Calculated properties

In2AlN2As [Imm2], neutral F interstitial, 30-atom cell, from the pure elements / r2SCAN / energy of formation: -2.6 eV
NiAu5 [C2/m, monoclinic], (1 0 0)-oriented surface, 17.5 Å thick / r2SCAN / workfunction: 5.1 eV
L12 lanthanum tristannide, neutral tin interstitial, 32-atom host supercell / r2SCAN / N(E) within ~0.4 eV of E_F: 0.490 states/eV per atom
Li4CuNBr2 [Immm, orthorhombic] / r2SCAN / lattice parameter a: 3.676 Å / lattice parameter b: 6.278 Å / cell parameter along the c axis: 11.93 Å
tetragonal thallium monosulfide [I4/mcm, tetragonal], (1 0 1)-oriented surface, 7.7 Å thick / r2SCAN / mean NN distance: 2.581 Å / slab thickness between the outermost nuclei: 6.263 Å / shortest nearest-neighbor distance: 2.359 Å
Sr2Au3Al6 [P31m], Ca substituting for Sr, 1 in 6 / PET-OMat-S (machine-learned potential) / ΔE_sub: -0.1 eV
trirutile MgBi2O6, (0 0 1)-oriented surface, 14.7 Å thick / PET-OMat-S (machine-learned potential) / γ_surf: 1.5 J/m2
gallium(II) oxide (GaO) [P41212, tetragonal] / r2SCAN / computed minimum direct band gap: 4.156 eV
Sc4Ir3 [R-3m, rhombohedral], (0001)-oriented surface, 21.9 Å thick / PBEsol / computed band-gap energy: 0.0 eV
Pt4AgTe8 [I-4m2, tetragonal], substitutional selenium on the tellurium site (4-fold site), substituted fraction x = 1/16 / MACE-MPA-0 (machine-learned potential) / ΔE_sub: 0.1 eV
TaW3S3Se5 [Pm] / rVV10 / N(E) within ~0.4 eV of E_F: 0.329 states/eV per atom
Co2Pd3Ni4 [C2/m] / r2SCAN / net magnetic moment μ: 0.9 μB/atom